DFT results

Crystal & Space group & System & Theory & Remark & Result & lab value \\
\hline
monoclinic YAl$_{3}$O$_{6}$ & C2/m & (001) in-plane biaxial strain of +0.75% & GGA-PBE & - & cell volume per atom 11.8 Å³ per atom & - \\
monoclinic Ir$_{2}$PtPdSi$_{4}$ & Pm & (001) in-plane biaxial strain of -1.6% & GGA-PBEsol & - & cell volume per atom 14.2 Å³ per atom & - \\
rhombohedral AgCuTa$_{2}$O$_{6}$ & R32 & uniaxial strain ∥ [0001]: +1%, transverse dimensions constant & GGA-PBEsol & - & total energy per atom referenced to zero strain 0.819 meV/atom; stress along the uniaxial loading direction (positive for tension) 2.796 GPa & - \\
rhombohedral ZnMn$_{3}$O$_{7}$ & R-3 & (0001) in-plane biaxial strain of +2% & GGA-PBEsol & - & magnetization M 0.82 μB per atom & - \\
YTaAg3Ga3 & P-4m2 & - & PET-OMAD-S (machine-learned potential) & - & Hill-averaged shear modulus G$_{H}$ 40.91 GPa; polycrystalline Young's modulus (Hill) 107.9 GPa; stiffness matrix element C11 135.7 GPa; stiffness matrix element C12 69.78 GPa; stiffness matrix element C13 85.30 GPa; stiffness matrix element C33 141.4 GPa & - \\
hexagonal zinc telluride (ZnTe) & P6$_{4}$22 & - & HSE06@PBE & - & theoretical energy gap 0.99 eV & ZnTe (sphalerite, F-43m): band gap = 2.2 eV \\
gallium telluride (GaTe) & - & sheet & GGA-PBEsol & - & hole conductivity effective mass (directional harmonic mean) 1.729 m_e & - \\
zinc-blende BP & F-43m & -4.5% biaxial strain in the (111) plane & GGA-PBEsol & - & total energy per atom referenced to zero strain 73.62 meV/atom; mean in-plane stress σ$_{∥}$ (positive = tensile) -24.50 GPa & - \\
trigonal CsLi$_{3}$O$_{2}$ & P-3m1 & - & GGA-PBE & doubtful & cell length c 5.352 Å & - \\
PbSb2O6-type SrSb2O6 & P-31m & -1% uniaxial strain along [0001] & PBE+D3(BJ) & - & total energy per atom referenced to zero strain 0.363 meV/atom; stress along the uniaxial loading direction (positive for tension) -0.768 GPa & - \\
tetragonal Ni$_{6}$AlGe & P4/mmm & - & GGA-PBE & - & magnetization M 0.11 μB per atom & - \\
hexagonal La$_{3}$Ag$_{3}$Si$_{2}$Ge & P-6 & (0001) in-plane biaxial strain of +1% & r2SCAN meta-GGA & - & total energy per atom referenced to zero strain 1.570 meV/atom; mean in-plane stress σ$_{∥}$ (positive = tensile) 1.111 GPa & - \\
hexagonal boron nitride & - & - & non-SCC DFTB+LJ (tight binding) & - & theoretical energy gap 3.45 eV & band gap = 5.9 eV (h-BN, approximate) \\
Hf3ZrN4 & Pm-3m & - & r2SCAN meta-GGA & - & cell volume per atom 11.6 Å³ per atom & - \\
trigonal In$_{6}$PAs$_{5}$ & P3m1 & +2.4% (0001) biaxial strain, out-of-plane dimension fixed & r2SCAN meta-GGA & - & average distance from each atom to its closest neighbor 2.654 Å; shortest bond length from P to its first coordination sphere 2.585 Å; maximum first-shell bond length around phosphorus 2.655 Å & - \\
monoclinic MgZnO$_{2}$ & C2/m & under uniaxial strain of -3.6% in the [100] direction & MACE-MPA-0 (machine-learned potential) & - & cell volume per atom 9.8 Å³ per atom & - \\